DFT results

BaCuMnTe₃ [P2₁/m] was studied in DFT (r2SCAN), where its average DOS within approximately ±0.4 eV of the Fermi level equals 0.391 states/eV per atom, its spin polarization near the Fermi level equals 82.73 % and its maximum atom-resolved spin moment equals 3.924 μB.
Within hybrid DFT (HSE06), STe₇V₂W₂ [P3m1] (+2% biaxial strain in the (0001) plane, other dimensions held) is found to have an average DOS within approximately ±0.4 eV of the Fermi level of 0.108 states/eV per atom, a spin polarization near the Fermi level of 28.57 % and a maximum atom-resolved spin moment of 1.495 μB.
Within DFT (r2SCAN), Tl-2212 (Ba₂CaCu₂O₈Tl₂) (+2.4% uniaxial strain along [100], other dimensions held) is found to have an average DOS within approximately ±0.4 eV of the Fermi level of 0.137 states/eV per atom, an energy difference ΔE with respect to the unstrained lattice of 3.617 meV/atom and a uniaxial stress σ (positive in tension) of 3.680 GPa.
O₇Ru₂Sr₃ [I4/mmm] (+2% biaxial strain in the (110) plane) was studied in r2SCAN+D3(BJ), where its average DOS within approximately ±0.4 eV of the Fermi level equals 0.267 states/eV per atom, its spin polarization near the Fermi level equals -82.34 % and its maximum atom-resolved spin moment equals 1.257 μB.
Within DFT (r2SCAN), CaCo₈Sn₄Sr [I422] is found to have an average DOS within approximately ±0.4 eV of the Fermi level of 0.756 states/eV per atom, a spin polarization near the Fermi level of -52.14 % and a maximum atom-resolved spin moment of 1.766 μB.
As₃Hf₈PPd₄ [Cm] was studied in hybrid DFT (HSE06), where its average DOS within approximately ±0.4 eV of the Fermi level equals 0.402 states/eV per atom.
Within TM, NbSe₈Ta₂W [Pmm2] (+4.5% biaxial strain in the (010) plane) is found to have an average DOS within approximately ±0.4 eV of the Fermi level of 0.605 states/eV per atom.
Within r2SCAN+SOC, Au₃Ba₈Cu₃Zn₂ [P1] is found to have an average DOS within approximately ±0.4 eV of the Fermi level of 0.748 states/eV per atom.
Within optB88-vdW, NiTiY [Pnma] is found to have an average DOS within approximately ±0.4 eV of the Fermi level of 1.074 states/eV per atom.
CoV₁₁ [Immm] (+2.4% uniaxial strain along [001]) was studied in DFT (LDA), where its average DOS within approximately ±0.4 eV of the Fermi level equals 1.308 states/eV per atom.
Within hybrid DFT (HSE06), Ge₂Pd₄Si₂V₂Zr [Immm] is found to have an average DOS within approximately ±0.4 eV of the Fermi level of 0.348 states/eV per atom, a spin polarization near the Fermi level of 13.22 % and a maximum atom-resolved spin moment of 2.379 μB.
Within DFT (PBEsol), In₇Pd₃ [Im3̄m] (remark: doubtful) is found to have an average DOS within approximately ±0.4 eV of the Fermi level of 0.286 states/eV per atom.
BaCaZn2Sn2 [Imm2] (at 4 GPa) was studied in optPBE-vdW, where its average DOS within approximately ±0.4 eV of the Fermi level equals 0.301 states/eV per atom.
Within LAK, Hf4CN3 [C2/c] (+3% shear strain between [010] and [100]) is found to have an average DOS within approximately ±0.4 eV of the Fermi level of 0.250 states/eV per atom.
Co₂Fe₃NiPt₆ [Amm2] (at 1.5 GPa) was studied in DFT (r2SCAN), where its average DOS within approximately ±0.4 eV of the Fermi level equals 0.686 states/eV per atom, its spin polarization near the Fermi level equals -54.34 % and its maximum atom-resolved spin moment equals 3.280 μB.
C14 YOs2 [P63/mmc] (+3.6% biaxial strain in the (0001) plane) was studied in DFT (PBEsol), where its average DOS within approximately ±0.4 eV of the Fermi level equals 1.008 states/eV per atom, its energy difference ΔE with respect to the unstrained lattice equals 33.22 meV/atom and its half-trace of the in-plane stress tensor (compression negative) equals 9.012 GPa.